Simulation summary

At the MACE-MPA-0 (machine-learned potential) level, TiGeO4 (F-43m) shows a cell volume per atom of 23 Å³ per atom.
According to DFT (LDA), hcp Nb (P63/mmc) has an average DOS within approximately ±0.2 eV of the Fermi level of 1.415 states/eV per atom and a mean Fermi velocity ⟨v_F⟩ of 4.719 10⁵ m/s.
According to SevenNet-0 (machine-learned potential), Nb4CO3 (Pmmm) has a cell volume per atom of 12 Å³ per atom.
According to RPBE, ordered Hf0.25Zr0.25Ti0.5O2 (Pm) has a CBM effective mass of 1.02 m₀.
At the MACE-MPA-0+D3(BJ) (machine-learned potential) level, ordered Hf0.25Zr0.75O2 (P-4m2) (biaxially strained by -3% in the (001) plane) shows an E_strain of 36.20 meV atom⁻¹ and an average in-plane stress (tensile positive) of -17.49 GPa.
At the SevenNet-l3i5+D3(BJ) (machine-learned potential) level, ordered In0.5Ga0.5Se (P-6m2) shows an incompressibility of 31 GPa.
At the SevenNet-l3i5 (machine-learned potential) level, ordered Hf0.6Zr0.4N (C2/m) shows a cell volume per atom of 12 Å³ per atom.
At the DFT-PBE level, MoO3 (Ama2) (remark: doubtful) shows a direction-averaged hole mass m_h (harmonic mean) of 2.865 m₀.
At the DFT-PBEsol level, CuPt-ordered InP0.5As0.5 (R3m) (biaxially strained by +2% in the (0001) plane) shows a lowest optical phonon frequency at Γ (imaginary shown as negative) of 46.72 cm^-1.
According to SevenNet-l3i5 (machine-learned potential), KBiNb2O6 (P4/mmm) has a lowest optical phonon frequency at Γ (imaginary shown as negative) of -93.94 cm^-1.
At the MACE-MPA-0 (machine-learned potential) level, ordered Ga0.5Al0.5Sb0.25P0.25As0.5 (Aem2) shows a cell volume per atom of 24 Å³ per atom.
According to DFT-PBE, GeSi2O6 (C222) (biaxially strained by -0.8% in the (001) plane) has a cell volume per atom of 15 Å³ per atom.
According to DFT (LDA), Pb2TiSnO6 (I4/m) (remark: without LO-TO splitting) has a maximum zone-center phonon frequency (no LO-TO splitting) of 786 cm^-1.
In experiments on CoSi2 (Fm-3m), the Young's modulus is 160 GPa, the C11 is 225 GPa (single crystal, 298 K, ultrasonic), the C12 is 138 GPa (single crystal, 298 K, ultrasonic) and the C44 is 84 GPa (single crystal, 298 K, ultrasonic). According to PET-OMat-S (machine-learned potential), fluorite-type CoSi2 (Fm-3m) has an arithmetic mean of the Voigt and Reuss shear moduli of 79.50 GPa, a Hill-averaged Young's modulus of 207.6 GPa, a stiffness matrix element C11 of 253.6 GPa, a stiffness matrix element C12 of 139.9 GPa and a stiffness matrix element C44 of 99.53 GPa.
At the DFT (LDA) level, ordered Ca0.5Ba0.5HfO3 (P4/mmm) (remark: doubtful: it includes the strain energy of another functional's geometry) shows an enthalpy of formation of -3.7 eV/atom.
At the DFT-PBEsol level, IrCu2Al3 (Fmm2) (under an applied pressure of 6 GPa) shows an average DOS within approximately ±0.2 eV of the Fermi level of 0.312 states/eV per atom.
According to DFT-PBE, ordered Zn0.5Cd0.5Al2O4 (F-43m) (remark: doubtful: it includes the strain energy of another functional's geometry) has an enthalpy of formation of -2.5 eV/atom.
At the DFT (LDA) level, Sn7Si9 (R3m) (-4.5% biaxial strain in the (0001) plane) shows a cell volume per atom of 23 Å³ per atom.
At the DFT-PBE level, InAlMgO4 (R3m) (+4.5% shear strain between [11-20] and [0001]) (remark: doubtful) shows a direction-averaged hole mass m_h (harmonic mean) of 2.189 m₀.
According to DFT-PBEsol, HfTi2VO8 (P-4m2) (+3.6% biaxial strain in the (001) plane, other dimensions held) has an average DOS within approximately ±0.4 eV of the Fermi level of 0.298 states/eV per atom, a spin polarisation in the vicinity of the Fermi level of 85.67 %, a maximum site-projected spin moment of 0.941 Bohr magnetons and an average in-plane stress (tensile positive) of 13.99 GPa.
At the DFT (r2SCAN) level, Sr2TiZrO6 (P4/mmm) (on the lattice of Ca2TiZrO6) shows a mean nearest-neighbour distance of 2.127 angstrom and a mean bond length between the Sr site and its 12 nearest neighbours of 2.822 angstrom.
At the DFT (r2SCAN) level, Sc3InAl2N6 (C2) shows an enthalpy of formation of -1.5 eV/atom.
According to DFT (r2SCAN), TiSiC2 (P63mc) has an enthalpy of formation of -0.3 eV/atom.
At the DFT (r2SCAN) level, orthorhombic Co2Si shows an average DOS within approximately ±0.4 eV of the Fermi level of 0.618 states/eV per atom, a spin polarisation in the vicinity of the Fermi level of -31.61 % and a maximum site-projected spin moment of 1.021 Bohr magnetons.